Simulation summary

With RPBE, we obtain for a (111)-oriented L12 TiPt3 surface (No. 221) a DFT-RPBE adsorption energy E_ad of molecularly adsorbed H2O of -0.54 eV.

Calculations on the (110) surface of Mo3Al2C (P4132) with RPBE yield a DFT-RPBE adsorption energy E_ad of molecularly adsorbed H2O of -0.63 eV.